Simulation summary

[r2SCAN+rVV10] amorphous Zn46In26Hf15Ga13 oxide (remark: a learned potential made the glass): high-frequency dielectric constant = 4.24, relative permittivity ε_r (static) = 15.5
[r2SCAN+rVV10] amorphous Zr0.54Hf0.38Ba0.08O0.77N0.77 (remark: a learned potential made the glass): high-frequency dielectric constant = 6.09, relative permittivity ε_r (static) = 26.8